First-principles data

According to LDA, a neutral Ru vacancy in Sc3Ru2IrAl3 in P-62m (27-atom cell) has a density of states N(E) averaged over approximately EF ± 0.4 eV of 0.691 states/eV per atom. According to r²SCAN+SOC, AuPd2Zr in #139 has a density of states N(E) averaged over approximately EF ± 0.4 eV of 0.329 states/eV per atom. At the PBEsol level, Au3In4Sn2 in P3m1 shows a density of states N(E) averaged over approximately EF ± 0.4 eV of 0.344 states/eV per atom. According to TM, B2 RuV in #221 (remark: doubtful: the cells may be in different spin or electronic states, so their differences needn't come from the stated change) has a density of states N(E) averaged over approximately EF ± 0.4 eV of 1.599 states/eV per atom. At the r2SCAN level, Au8Ga2Sc in #2 shows a density of states N(E) averaged over approximately EF ± 0.4 eV of 0.278 states/eV per atom. According to rVV10, a hafnium-on-tantalum substitution (Hf_Ta) in 2H-S2Ta (12.5% Hf substitution) (remark: doubtful: this method may have relaxed the cell to another structure than the given one) has a density of states N(E) averaged over approximately EF ± 0.4 eV of 0.619 states/eV per atom. According to r2SCAN, Al substituting for Ga in Ti5IrGa2 in I4/mmm (25% Al) has a density of states N(E) averaged over approximately EF ± 0.4 eV of 0.766 states/eV per atom. According to r²SCAN+D3(BJ), a neutral vacancy on the sulfur sublattice (V_S) (next to 2 Mo and 1 Ti) in Mo3S6Se2Ti in #25 (supercell of 24 atoms) has a density of states N(E) averaged over approximately EF ± 0.4 eV of 0.215 states/eV per atom. At the r²SCAN+SOC level, a neutral Ca interstitial in CaYPt4In2 in P-6m2 (32-atom cell) shows a density of states N(E) averaged over approximately EF ± 0.4 eV of 0.421 states/eV per atom. At the LDA level, CsK3NiO4 in Cm shows a density of states N(E) averaged over approximately EF ± 0.4 eV of 0.650 states/eV per atom, a degree of spin polarisation around EF of -82.41 % and a maximum spin magnetic moment on a single atom of 0.855 μ_B. At the HSE06 level, In2Rh in #140 shows a density of states N(E) averaged over approximately EF ± 0.4 eV of 0.378 states/eV per atom. According to r²SCAN+rVV10, a tin-on-tantalum substitution (Sn_Ta) in MoNTa in #129 (1 in every 8 substituted) has a density of states N(E) averaged over approximately EF ± 0.4 eV of 0.283 states/eV per atom. At the r²SCAN+D3(BJ) level, Bi4S3 in C2/m shows a density of states N(E) averaged over approximately EF ± 0.4 eV of 0.180 states/eV per atom. According to r²SCAN+SOC, Pt2Ni5Al7 in P2/m has a density of states N(E) averaged over approximately EF ± 0.4 eV of 0.389 states/eV per atom. At the LDA level, InNi2Sn in #25 shows a density of states N(E) averaged over approximately EF ± 0.4 eV of 0.528 states/eV per atom. According to rVV10, a neutral vacancy on the selenium sublattice (V_Se) (site 4 of 4) in PtSeTe in #156 (supercell of 36 atoms) has a density of states N(E) averaged over approximately EF ± 0.4 eV of 0.417 states/eV per atom. According to vdW-DF, Y3Zn2Si4 in C2/m has a density of states N(E) averaged over approximately EF ± 0.4 eV of 0.307 states/eV per atom. According to r2SCAN, a neutral interstitial nitrogen atom (N_i) in Ag3Sc2 in #139 (supercell of 25 atoms) has a density of states N(E) averaged over approximately EF ± 0.4 eV of 0.592 states/eV per atom. At the PBEsol level, a molybdenum-on-chromium substitution (Mo_Cr) in Ag2CrPd9 in #123 (1 in every 4 substituted) (remark: not the ground state; doubtful) shows a density of states N(E) averaged over approximately EF ± 0.4 eV of 1.080 states/eV per atom, a degree of spin polarisation around EF of 16.31 %, a net spin magnetisation per cell of 9.077 μ_B and a maximum spin magnetic moment on a single atom of 2.814 μ_B. According to HSE06, an yttrium-on-indium substitution (Y_In) in AuIn2 in #225 (1 in every 16 substituted) has a density of states N(E) averaged over approximately EF ± 0.4 eV of 0.306 states/eV per atom. According to OFR2, Ru5V3 in #55 has a density of states N(E) averaged over approximately EF ± 0.4 eV of 0.568 states/eV per atom. According to r2SCAN, a manganese-on-chromium substitution (Mn_Cr) in L21 Co2CrGa (1 in every 8 substituted) has a density of states N(E) averaged over approximately EF ± 0.4 eV of 0.800 states/eV per atom, a degree of spin polarisation around EF of 53.58 %, a net spin magnetisation per cell of 25.93 μ_B and a maximum spin magnetic moment on a single atom of 3.136 μ_B. At the PBEsol+U level, a neutral strontium-on-lanthanum antisite (Sr_La) in LaO6SrTi2 in #31 (supercell of 40 atoms) shows a density of states N(E) averaged over approximately EF ± 0.4 eV of 0.255 states/eV per atom. According to SG4, a neutral vacancy on the scandium sublattice (V_Sc) (next to 8 Pd and 6 Sc) in Pd3Sc4Zn in #123 (supercell of 32 atoms) has a density of states N(E) averaged over approximately EF ± 0.4 eV of 0.696 states/eV per atom.